formula; case; method; remark; in-plane optical dielectric constant (perpendicular to c); high-frequency dielectric constant parallel to the c axis
w-ZnO with 2.08% Ce and 2.08% compensating vacancies on the cation sublattice; no applied stress, one SQS realization with cell contents Zn46CeO48; r2SCAN+rVV10; this method missed its lab check; 4.44; 4.52
cadmium-doped wurtzite ZnO (8.33% of cation sites); (0001)-oriented film at -1% biaxial strain, single Zn44Cd4O48 special quasirandom structure; r2SCAN+rVV10; this method missed its lab check; 4.58; 4.69
wurtzite Zn0.67Mg0.33O with Ti on 4.17% of the cation sites and compensating vacancies on 4.17% of the cation sites; stress-free, one quasi-random Zn28Mg16Ti2O48 cell; LDA; the same calculation in r2SCAN+rVV10 missed its lab check; 3.93; 4.09